Computed values

Calculations on GaAlAs$_{2}$:C (P-4m2, [C] = 3.4×10²⁰ cm⁻³, 3.12% of Ga sites) (ordered alloy, periodic array of neutral dopants, at the undoped r2SCAN lattice, no spin-orbit coupling) with DFT-r2SCAN (remark: not checked against measurements) yield a computed mean energy of the in-gap impurity band above the valence band maximum of 1.06 eV, a computed lowest energy of the dopant-induced band in the gap, referenced to the top of the valence band of 0.62 eV, a computed high-energy edge of the impurity band in the forbidden gap, measured from the top of the valence band of 1.18 eV, an in-gap impurity band (IB) occupancy of 50 %, a C-projected weight of the in-gap impurity band of 20 % and a contribution of the atoms neighboring C to the in-gap impurity band of 34 %.

Calculations on 4H-SiC (P63mc) at a substitutional Pb doping level of 7.6×10²⁰/cm³ (1.56% of C lattice sites) (periodic array of neutral dopants, site beside 4 Si (hexagonal), at the undoped r2SCAN lattice, site symmetry 3m, no spin-orbit coupling) with HSE06 on r2SCAN geometries (remark: not checked against measurements; another form is close in energy, and other methods may prefer it) yield a computed mean energy of the in-gap impurity band above the valence band maximum of 1.01 eV, a computed lowest energy of the dopant-induced band in the gap, referenced to the top of the valence band of 0.80 eV, a computed high-energy edge of the impurity band in the forbidden gap, measured from the top of the valence band of 1.33 eV, an in-gap impurity band (IB) occupancy of 100 %, a Pb-projected weight of the in-gap impurity band of 32 % and a contribution of the atoms neighboring Pb to the in-gap impurity band of 21 %.

With TASK on r2SCAN geometries, we obtain for bulk SiGe (F-43m) in which 1.56% of the silicon sites are occupied by selenium (impurity density 3.7×10²⁰ cm⁻³) (ordered alloy, periodic array of neutral dopants, at the undoped r2SCAN lattice, site symmetry -43m, no spin-orbit coupling) (remark: not checked against measurements; its carriers are neither clearly free nor bound) a computed mean energy of the in-gap impurity band above the valence band maximum of 0.88 eV, a computed lowest energy of the dopant-induced band in the gap, referenced to the top of the valence band of 0.50 eV, a computed high-energy edge of the impurity band in the forbidden gap, measured from the top of the valence band of 1.01 eV, an in-gap impurity band (IB) occupancy of 98 %, a Se-projected weight of the in-gap impurity band of 12 % and a contribution of the atoms neighboring Se to the in-gap impurity band of 44 %.

With DFT-r2SCAN, we obtain for Si (Fd-3m) with S on 1.56% of the Si sites (7.7×10²⁰ cm⁻³) (periodic array of neutral dopants, at the undoped r2SCAN lattice, no spin-orbit coupling) (remark: not checked against measurements; its carriers are neither clearly free nor bound) a computed mean energy of the in-gap impurity band above the valence band maximum of 0.80 eV, a computed lowest energy of the dopant-induced band in the gap, referenced to the top of the valence band of 0.37 eV, a computed high-energy edge of the impurity band in the forbidden gap, measured from the top of the valence band of 0.97 eV, an in-gap impurity band (IB) occupancy of 89 %, a S-projected weight of the in-gap impurity band of 14 % and a contribution of the atoms neighboring S to the in-gap impurity band of 35 %.

With TASK on r2SCAN+rVV10 geometries, we obtain for 2H-WS2 (P63/mmc) with C on 2.08% of the S sites (7.7×10²⁰ cm⁻³) (bulk layered crystal, periodic array of neutral dopants, at the undoped r2SCAN+rVV10 lattice, no spin-orbit coupling) (remark: not checked against measurements; the valence band edge is ill-defined) a computed mean energy of the in-gap impurity band above the valence band maximum of 0.44 eV, a computed lowest energy of the dopant-induced band in the gap, referenced to the top of the valence band of 0.39 eV, a computed high-energy edge of the impurity band in the forbidden gap, measured from the top of the valence band of 0.54 eV, an in-gap impurity band (IB) occupancy of 0.0 %, a C-projected weight of the in-gap impurity band of 20 % and a contribution of the atoms neighboring C to the in-gap impurity band of 12 %.